First-principles data

Within transition-state theory on optB88-vdW//r2SCAN+rVV10, the reaction O-H* + LaCp3 → O-La(C5H5)2* + CpH (LaCp3 = tris(cyclopentadienyl)lanthanum) at a full inhibitor layer of aniline (bound by aniline + OH* → C6H6N* + H2O; 4.2 per nm²) on a-HfO2 (6.7 OH/nm²) (in-plane cell area 1.19 nm², pressure of the gas 10 Pa) (remark: not checked against measurements; a surface atom is drawn up, over an unknown barrier; an unconfirmed saddle; one patch of a glass that a learned potential made; with estimated vibrations) is found to have a log10 of the net rate per site in s⁻¹ at 150 °C, for this reaction in the absence of competing ones of -19.0, a log10 of the net rate per site in s⁻¹ at 250 °C, for this reaction in the absence of competing ones of -15.8 and a log10 of the net rate per site in s⁻¹ at 350 °C, for this reaction in the absence of competing ones of -13.6.

Within transition-state theory on optB88-vdW//r2SCAN+rVV10, the reaction Ru(EtCp)2 → C14H17Ru* + H* (by C-H scission, on the surface's metal atoms; Ru(EtCp)2 = bis(ethylcyclopentadienyl)ruthenium) on O-precovered W(110) (θ = 0.5 ML, threefold hollows, 2×1 structure) (in-plane cell area 1.13 nm², pressure of the gas 10 Pa) (remark: r2SCAN+rVV10 missed its lab check on sticking probabilities; assumes that the H is carried off) is found to have a log10 of the net rate per site in s⁻¹ at 150 °C, for this reaction in the absence of competing ones of 4.0, a log10 of the net rate per site in s⁻¹ at 250 °C, for this reaction in the absence of competing ones of 3.4, a log10 of the net rate per site in s⁻¹ at 350 °C, for this reaction in the absence of competing ones of 2.8 and a log10 of the net rate per site in s⁻¹ at 450 °C, for this reaction in the absence of competing ones of 2.4.